Crystal & Symmetry & Functional & Shear modulus (Hill average) [GPa] & Young's modulus (Hill average) [GPa] & Poisson's ratio (Hill average) & Longitudinal speed of sound in a polycrystal [km/s] & Transverse speed of sound in a polycrystal [km/s] & Elastic Debye temperature [K] \\
\hline
Hf2Mn3Ge4 & Fmmm & MACE-MPA-0 (machine-learned potential) & 69.89 & 177.2 & 0.267 & 4.763 & 2.684 & 356.9 \\